With LDA, we obtain for Mg4SnGeO8 in No. 216 a mean electronic dielectric constant ε∞ of 3.523, a mean long-wavelength refractive index of 1.877 and a birefringence Δn (ne − no) of 0.000.
With PBEsol, we obtain for AlBAs2 in R3m (at 5 GPa) a volume of 17.1 Å³ per atom.
Calculations on Mg3Zr in Cmmm with PET-OMat-S (machine-learned potential) yield a heat of formation of 0.07 eV per atom.
Calculations on BaCu2In in R-3m (on the lattice of BaPt2In) with PBEsol yield a ρ(300 K) of 31.6 μΩ·cm.
Calculations on B3N2As in No. 155 with TASK yield a directionally averaged hole effective mass (harmonic mean) of 1.061 mₑ.
With MEAM (force field), we obtain for delta-Al3Ni2 (-2% uniaxial strain along [11-20]) a minimum optical phonon frequency ω_min at the Γ point (imaginary modes negative) of 202.2 cm⁻¹.
Calculations on AgLaCu in No. 129 with PBEsol yield an elastic stiffness constant C33 of 84.85 GPa, an elastic stiffness constant C44 of 25.20 GPa, a direction-averaged Drude plasma frequency of 4.170 eV, an ωp (basal plane) of 4.545 eV, a c-axis Drude plasma frequency of 3.295 eV and an orientation-averaged ρλ product of 11.00 10⁻¹⁶ Ω m².
Calculations on ordered In0.5Al0.5P in No. 115 (+1% biaxial strain in the (110) plane) with LDA yield a volume of 22.4 Å³ per atom.
With r2SCAN, we obtain for RbAu2PS4 in No. 23 (remark: doubtful) a CBM effective mass of 0.60 mₑ.
Calculations on AgAu2Al in No. 194 with PBEsol yield an elastic stiffness constant C33 of 170.6 GPa, an elastic stiffness constant C44 of 37.11 GPa, a Poisson's ratio (Voigt–Reuss–Hill average) of 0.380, an isotropic aggregate VP of 3.736 km/s, a transverse acoustic velocity vT in polycrystalline form of 1.641 km/s and a Debye temperature from elastic constants of 212.6 K.
With PET-OMAD-S+D3(BJ) (machine-learned potential), we obtain for Mo3S3Se2Te in No. 156 (+1.6% uniaxial strain along [1-100]) a minimum optical phonon frequency ω_min at the Γ point (imaginary modes negative) of 30.27 cm⁻¹.
Calculations on Sc3GaN in No. 221 with SCAN yield a density of electronic states g(E) within roughly 0.2 eV on either side of the Fermi level of 0.446 states/eV per atom.
With PET-OMAD-S (machine-learned potential), we obtain for indium nitride (InN) in No. 187 a minimum optical phonon frequency ω_min at the Γ point (imaginary modes negative) of 208.6 cm⁻¹.
Calculations on CaCoSn in No. 129 with HSE06 yield a density of electronic states g(E) within roughly 0.2 eV on either side of the Fermi level of 0.370 states/eV per atom, a spin polarization P close to the Fermi level of 6.11 % and a maximum site-projected spin moment of 1.951 Bohr magnetons.
With PBEsol, we obtain for CsAcSeTe in R3m (-1.6% uniaxial strain along [0001]) a volume of 40.4 Å³ per atom.
With r2SCAN, we obtain for PtAu in P-3m1 a density of electronic states g(E) within roughly 0.2 eV on either side of the Fermi level of 0.833 states/eV per atom, an average vF of 4.942 10⁵ m/s, a direction-averaged Drude plasma frequency of 6.704 eV, an ωp (basal plane) of 6.996 eV, a c-axis Drude plasma frequency of 6.079 eV and an orientation-averaged ρλ product of 7.777 10⁻¹⁶ Ω m².
With PBEsol, we obtain for Ba3BrCl5 in No. 38 (remark: without LO-TO splitting) a highest optical phonon frequency at Γ of 209 cm⁻¹.
Calculations on HgSnSe in No. 156 with HISS yield an elastic stiffness constant C33 of 18.14 GPa, an elastic stiffness constant C44 of 7.27 GPa, a Poisson's ratio (Voigt–Reuss–Hill average) of 0.347, an isotropic aggregate VP of 2.054 km/s, a transverse acoustic velocity vT in polycrystalline form of 0.995 km/s and a Debye temperature from elastic constants of 108.2 K.
Calculations on MoAl in No. 63 with PBEsol yield a density of electronic states g(E) within roughly 0.2 eV on either side of the Fermi level of 0.717 states/eV per atom, an average vF of 3.520 10⁵ m/s, a direction-averaged Drude plasma frequency of 4.458 eV and an orientation-averaged ρλ product of 10.89 10⁻¹⁶ Ω m².
Calculations on B2 MnPd in Pm-3m (+2% biaxial strain in the (110) plane) with PET-OMat-S (machine-learned potential) (remark: not the ground state; without LO-TO splitting) yield a highest optical phonon frequency at Γ of 197 cm⁻¹.
Calculations on Ag4CuNCl2 in No. 71 with BEEF-vdW yield a volume of 21.4 Å³ per atom.
With HISS, we obtain for IrSn in Cmcm a calculated band-gap energy of 0.00 eV.
With HSE06, we obtain for AgCuAsO4 in No. 82 (+4.5% shear strain between [100] and [001]) a maximum site-projected spin moment of 0.788 Bohr magnetons, an E_strained − E_unstrained of 1.773 meV/atom and a shear stress component of 0.872 GPa.
With MACE-MPA-0 (machine-learned potential), we obtain for Mn3N in No. 182 (remark: not the ground state; without LO-TO splitting) a highest optical phonon frequency at Γ of 548 cm⁻¹.